Computed values

| Crystal | Space group | Functional | Result |
|---|---|---|---|
| Ca2LaPt2 | P2_1/m, no. 11 | r2SCAN | imaginary part of the dielectric constant due to interband transitions at 0.5 eV 51; imaginary part of the dielectric constant due to interband transitions at 0.75 eV 44; imaginary part of the dielectric constant due to interband transitions at 1 eV 28; imaginary part of the dielectric constant due to interband transitions at 1.25 eV 20; imaginary part of the dielectric constant due to interband transitions at 1.5 eV 17; imaginary part of the dielectric constant due to interband transitions at 2 eV 11 |
| V | Fddd | r2SCAN | imaginary part of the dielectric constant due to interband transitions at 3 eV 23; imaginary part of the dielectric constant due to interband transitions at 5 eV 9.0 |
| CaMg2Rh2 | P4/mbm, no. 127 | r2SCAN | imaginary part of the dielectric constant due to interband transitions at 0.5 eV 46; imaginary part of the dielectric constant due to interband transitions at 0.75 eV 47; imaginary part of the dielectric constant due to interband transitions at 1 eV 37; imaginary part of the dielectric constant due to interband transitions at 1.25 eV 27; imaginary part of the dielectric constant due to interband transitions at 1.5 eV 19; imaginary part of the dielectric constant due to interband transitions at 2 eV 15 |
| EuNi2As2 | I4/mmm, no. 139 | r2SCAN | imaginary part of the dielectric constant due to interband transitions at 3 eV 7.0; imaginary part of the dielectric constant due to interband transitions at 5 eV 7.8 |
| BaY4Ag5 | P4/mmm, no. 123 | r2SCAN | imaginary part of the dielectric constant due to interband transitions at 3 eV 6.7; imaginary part of the dielectric constant due to interband transitions at 5 eV 4.5 |
| Ni2CuZn3 | P4/mmm, no. 123 | r2SCAN | imaginary part of the dielectric constant due to interband transitions at 0.5 eV 57; imaginary part of the dielectric constant due to interband transitions at 0.75 eV 36; imaginary part of the dielectric constant due to interband transitions at 1 eV 23; imaginary part of the dielectric constant due to interband transitions at 1.25 eV 18; imaginary part of the dielectric constant due to interband transitions at 1.5 eV 16; imaginary part of the dielectric constant due to interband transitions at 2 eV 11 |
| LiTh2Ir4Si3 | P-4m2 | r2SCAN | imaginary part of the dielectric constant due to interband transitions at 0.5 eV 34; imaginary part of the dielectric constant due to interband transitions at 0.75 eV 24; imaginary part of the dielectric constant due to interband transitions at 1 eV 27; imaginary part of the dielectric constant due to interband transitions at 1.25 eV 24; imaginary part of the dielectric constant due to interband transitions at 1.5 eV 19; imaginary part of the dielectric constant due to interband transitions at 2 eV 17 |
| SrAu4Zn2Al | R-3m | r2SCAN | imaginary part of the dielectric constant due to interband transitions at 3 eV 7.3; imaginary part of the dielectric constant due to interband transitions at 5 eV 4.1 |
| AuSbTe | P3m1, no. 156 | r2SCAN+rVV10 | imaginary part of the dielectric constant due to interband transitions at 0.5 eV 105; imaginary part of the dielectric constant due to interband transitions at 0.75 eV 182; imaginary part of the dielectric constant due to interband transitions at 1 eV 79; imaginary part of the dielectric constant due to interband transitions at 1.25 eV 52; imaginary part of the dielectric constant due to interband transitions at 1.5 eV 43; imaginary part of the dielectric constant due to interband transitions at 2 eV 21 |
| Fe2RhGa | F-43m | r2SCAN | imaginary part of the dielectric constant due to interband transitions at 0.5 eV 50; imaginary part of the dielectric constant due to interband transitions at 0.75 eV 24; imaginary part of the dielectric constant due to interband transitions at 1 eV 11; imaginary part of the dielectric constant due to interband transitions at 1.25 eV 11; imaginary part of the dielectric constant due to interband transitions at 1.5 eV 31; imaginary part of the dielectric constant due to interband transitions at 2 eV 22 |
| SrCu2ZnAl | Imm2 | r2SCAN | imaginary part of the dielectric constant due to interband transitions at 0.5 eV 44; imaginary part of the dielectric constant due to interband transitions at 0.75 eV 39; imaginary part of the dielectric constant due to interband transitions at 1 eV 39; imaginary part of the dielectric constant due to interband transitions at 1.25 eV 32; imaginary part of the dielectric constant due to interband transitions at 1.5 eV 23; imaginary part of the dielectric constant due to interband transitions at 2 eV 13 |
| Ca2Ir2Sn | C2/c | r2SCAN | imaginary part of the dielectric constant due to interband transitions at 3 eV 15; imaginary part of the dielectric constant due to interband transitions at 5 eV 5.9 |
| Sc2HfAuN | P4/mmm | r2SCAN | imaginary part of the dielectric constant due to interband transitions at 0.5 eV 33; imaginary part of the dielectric constant due to interband transitions at 0.75 eV 18; imaginary part of the dielectric constant due to interband transitions at 1 eV 16; imaginary part of the dielectric constant due to interband transitions at 1.25 eV 15; imaginary part of the dielectric constant due to interband transitions at 1.5 eV 15; imaginary part of the dielectric constant due to interband transitions at 2 eV 13 |
| Pt12AgSb3 | P4/mmm | r2SCAN | imaginary part of the dielectric constant due to interband transitions at 0.5 eV 31; imaginary part of the dielectric constant due to interband transitions at 0.75 eV 35; imaginary part of the dielectric constant due to interband transitions at 1 eV 39; imaginary part of the dielectric constant due to interband transitions at 1.25 eV 34; imaginary part of the dielectric constant due to interband transitions at 1.5 eV 33; imaginary part of the dielectric constant due to interband transitions at 2 eV 37 |
| La2PdPt | P2_1/m, no. 11 | r2SCAN | imaginary part of the dielectric constant due to interband transitions at 0.5 eV 36; imaginary part of the dielectric constant due to interband transitions at 0.75 eV 23; imaginary part of the dielectric constant due to interband transitions at 1 eV 14; imaginary part of the dielectric constant due to interband transitions at 1.25 eV 11; imaginary part of the dielectric constant due to interband transitions at 1.5 eV 13; imaginary part of the dielectric constant due to interband transitions at 2 eV 14 |
| Sc4Pt2Zn3 | P-3m1, no. 164 | r2SCAN | imaginary part of the dielectric constant due to interband transitions at 3 eV 8.0; imaginary part of the dielectric constant due to interband transitions at 5 eV 9.5 |
| TiNi3Al2 | P4/mmm, no. 123 | r2SCAN | imaginary part of the dielectric constant due to interband transitions at 3 eV 14; imaginary part of the dielectric constant due to interband transitions at 5 eV 11 |
| Zr3Pt4 | R-3 | r2SCAN | imaginary part of the dielectric constant due to interband transitions at 3 eV 16; imaginary part of the dielectric constant due to interband transitions at 5 eV 11 |
| Y8C3OSe4 | R-3m, no. 166 | r2SCAN | imaginary part of the dielectric constant due to interband transitions at 0.5 eV 4.1; imaginary part of the dielectric constant due to interband transitions at 0.75 eV 1.1; imaginary part of the dielectric constant due to interband transitions at 1 eV 0.97; imaginary part of the dielectric constant due to interband transitions at 1.25 eV 0.66; imaginary part of the dielectric constant due to interband transitions at 1.5 eV 0.71; imaginary part of the dielectric constant due to interband transitions at 2 eV 5.3 |
| Zr3Ni4Ge4 | Immm, no. 71 | r2SCAN | imaginary part of the dielectric constant due to interband transitions at 0.5 eV 49; imaginary part of the dielectric constant due to interband transitions at 0.75 eV 33; imaginary part of the dielectric constant due to interband transitions at 1 eV 30; imaginary part of the dielectric constant due to interband transitions at 1.25 eV 30; imaginary part of the dielectric constant due to interband transitions at 1.5 eV 25; imaginary part of the dielectric constant due to interband transitions at 2 eV 20 |
| Pd2Pt3Ga | C2/m, no. 12 | r2SCAN | imaginary part of the dielectric constant due to interband transitions at 3 eV 11; imaginary part of the dielectric constant due to interband transitions at 5 eV 5.7 |
| Ba2Ag4Sn5 | Immm, no. 71 | r2SCAN | imaginary part of the dielectric constant due to interband transitions at 0.5 eV 95; imaginary part of the dielectric constant due to interband transitions at 0.75 eV 53; imaginary part of the dielectric constant due to interband transitions at 1 eV 29; imaginary part of the dielectric constant due to interband transitions at 1.25 eV 22; imaginary part of the dielectric constant due to interband transitions at 1.5 eV 19; imaginary part of the dielectric constant due to interband transitions at 2 eV 17 |
| Ba2MgPt4Ge3 | P-4m2 | r2SCAN | imaginary part of the dielectric constant due to interband transitions at 3 eV 9.0; imaginary part of the dielectric constant due to interband transitions at 5 eV 6.5 |
| TiIrZn | Cmcm, no. 63 | r2SCAN | imaginary part of the dielectric constant due to interband transitions at 3 eV 20; imaginary part of the dielectric constant due to interband transitions at 5 eV 11 |